First-principles data

[HSE06] TaV2Cr4Mo (No. 47): calculated band gap = 0.0 eV
[TPSS] GaAl3P3Sb (No. 160): hole mass (harmonic mean over directions) = 0.268 m_e